Simulation summary

We ran rev-vdW-DF2 on subsurface P (interstitial) at stepped Ir(211) (P coverage of 1.4 atoms/nm², most favorable site at most 2.15 Å beneath the surface) (remark: this method missed its lab check on pure metals; a host atom moved far off its site; metastable, as a structure with a displaced host atom lies lower) and found that its absorption energy (P taken from gaseous PH3 minus 3/2 H2, negative if exothermic) is -0.05 eV and its energy relative to P on the surface is 2.76 eV.

We ran RPBE on rescaled rev-vdW-DF2 geometries on subsurface interstitial C under the ferromagnetic Co(0001) surface (2.1 C atoms/nm², most stable site up to 2.15 Å deep) (remark: the same calculation in rev-vdW-DF2 missed its lab check on pure metals) and found that its absorption energy (C taken from gaseous CH4 minus 2 H2, negative if exothermic) is 2.37 eV and its energy relative to C on the surface is 0.10 eV.

When nitrogen interstitial in the subsurface region of NbSi2(10-12) (Si-terminated) (N areal density 1.0 nm⁻², energetically preferred site between 2.15 and 4.3 Å deep) is calculated with RPBE on rescaled rev-vdW-DF2 geometries (remark: the same calculation in rev-vdW-DF2 missed its lab check on pure metals), the absorption energy (N taken from gaseous NH3 minus 3/2 H2, negative if exothermic) is 2.56 eV and the energy relative to N on the surface is 2.55 eV.

When δ-Ni2Si(100), Ni termination, with F in a subsurface interstitial site (cell axes with b < a < c, 1.9 F/nm², most stable site 2.15–4.3 Å below the surface) is calculated with BEEF-vdW on rescaled rev-vdW-DF2 geometries (remark: the same calculation in rev-vdW-DF2 missed its lab check on pure metals; the clean slab may be magnetic; metastable, as a structure with a displaced host atom lies lower), the absorption energy (F taken from gaseous HF minus ½ H2, negative if exothermic) is 3.46 eV.

We ran rev-vdW-DF2 on subsurface P interstitial in Pd(100) (P coverage of 1.6 atoms/nm², most favorable site at most 2.15 Å beneath the surface) (remark: this method missed its lab check on pure metals; a host atom moved far off its site; metastable, as a structure with a displaced host atom lies lower) and found that its absorption energy (P taken from gaseous PH3 minus 3/2 H2, negative if exothermic) is -1.93 eV and its energy relative to P on the surface is 1.02 eV.

When carbon interstitial in the subsurface region of Al3Ta(110) (Al-terminated) (C areal density 1.4 nm⁻², energetically preferred site between 2.15 and 5 Å deep) is calculated with BEEF-vdW on rescaled rev-vdW-DF2 geometries (remark: the same calculation in rev-vdW-DF2 missed its lab check on pure metals), the absorption energy (C taken from gaseous CH4 minus 2 H2, negative if exothermic) is 2.49 eV and the energy relative to C on the surface is -0.27 eV.

We ran r2SCAN+rVV10 on rescaled rev-vdW-DF2 geometries on subsurface interstitial H under the Si-terminated C49-TiSi2(021) surface (axes a < c < b, 1.2 H atoms/nm², most stable site 2.37 to 4.73 Å deep) (remark: the same calculation in rev-vdW-DF2 missed its lab check on pure metals; the real surface would probably be partly covered by its own adatoms) and found that its absorption energy (H taken from gaseous ½ H2, negative if exothermic) is 0.89 eV and its energy relative to H on the surface is 1.33 eV.

When subsurface B interstitial in Rh(100) (B coverage of 1.7 atoms/nm², most favorable site at most 2.15 Å beneath the surface) is calculated with RPBE on rescaled rev-vdW-DF2 geometries (remark: the same calculation in rev-vdW-DF2 missed its lab check on pure metals), the absorption energy (B taken from gaseous BH3 minus 3/2 H2, negative if exothermic) is -1.16 eV and the energy relative to B on the surface is 0.95 eV.

We ran RPBE on rescaled rev-vdW-DF2 geometries on subsurface S (interstitial) at stepped Ru(10-15) (S areal density 1.0 nm⁻², energetically preferred site between 2.15 and 4.3 Å deep) (remark: the same calculation in rev-vdW-DF2 missed its lab check on pure metals; a host atom moved far off its site; metastable, as a structure with a displaced host atom lies over 1 eV lower) and found that its absorption energy (S taken from gaseous H2S minus H2, negative if exothermic) is 3.88 eV and its energy relative to S on the surface is 6.17 eV.

When subsurface interstitial P under the Al/Ru-terminated RuAl(110) surface (1.3 P atoms/nm², most stable site 2.15 to 4.3 Å deep) is calculated with BEEF-vdW on rescaled rev-vdW-DF2 geometries (remark: the same calculation in rev-vdW-DF2 missed its lab check on pure metals; a host atom moved far off its site; metastable, as a structure with a displaced host atom lies lower), the absorption energy (P taken from gaseous PH3 minus 3/2 H2, negative if exothermic) is 1.70 eV and the energy relative to P on the surface is 3.62 eV.